First-principles data

crystal; space group; theory; polycrystalline shear modulus in the Voigt-Reuss-Hill approximation [GPa]; VRH-averaged elastic modulus E [GPa]; C11 [GPa]; C12 [GPa]; C13 [GPa]
2H-CuScO2; P63/mmc; DFT-PBEsol; 46.83; 127.2; 218.7; 72.19; 110.1